Calculated properties

| crystal | space group | system | theory | remark | computed band gap E$_g$ [eV] |
|---|---|---|---|---|---|
| NaNbS$_2$ | P$\bar{6}$m2, #187 | -2% biaxial strain in the (0001) plane | HLE17 | - | 0.96 |
| CuZnHgBS4 | I-4 | on the lattice of CuZnHgBSe4 | AM05 | - | 0.42 |
| Al$_2$TaC$_2$ | Immm, #71 | at 4.5 GPa | HISS | - | 0.00 |
| HfTiNi2Si2 | R3m | - | SCAN | - | 0.90 |
| PtBr$_3$ | P321, #150 | - | WC | - | 0.00 |
| Nb$_3$NiO$_8$ | Cm, #8 | - | HSE06 | - | 0.00 |
| Ni$_8$AgAu | P2/m, #10 | - | HSE06 | - | 0.00 |
| LiYbSe$_2$ | R$\bar{3}$m, #166 | - | HSE06 | 4f levels left out | 2.48 |
| Ta16AgAu | C2/m | - | PBEsol | - | 0.00 |
| RhCo$_3$Al$_4$ | P4/mmm, #123 | +1.5% uniaxial strain along [001] | PBEsol | - | 0.00 |
| CdZn$_5$SSe$_5$ | P3m1, #156 | - | r2SCAN | - | 1.78 |
| InMnGaCl$_6$ | P312, #149 | no spin | r2SCAN | - | 0.00 |